B on Ga's site next to P on N's site in wurtzite GaN in P63mc (charge +1, spin 1/2, about Cs symmetry, nucleus: Ga with 4 N at 1.95 to 2.09 Å, 3.1 Å from the atom with the most spin) was studied in HSE06 (remark: this charge is never the stable one; the isotropic part lacks core polarization), where its gallium-69 hyperfine parameter along the principal axis of weakest coupling equals -23.5 MHz, its middle principal value of A(⁶⁹Ga) by magnitude equals -28.6 MHz and its principal value of A(⁶⁹Ga) with the greatest magnitude equals -29.2 MHz.
The Be-Si pair (Be_Ga–Si_Ga) in beta-gallium oxide (charge +1, spin 1/2, on the Ga site with 4 O at a mean 1.84 Å and the Ga site with 4 O at a mean 1.84 Å, about Cs symmetry, nucleus: Ga with 6 O at 1.90 to 2.06 Å, 2.06 Å from the atom with the most spin, mean of 2 alike) was studied in HSE06 (remark: the isotropic part lacks core polarization), where its gallium-69 hyperfine parameter along the principal axis of weakest coupling equals -55.8 MHz, its middle principal value of A(⁶⁹Ga) by magnitude equals -55.8 MHz and its principal value of A(⁶⁹Ga) with the greatest magnitude equals -58.5 MHz.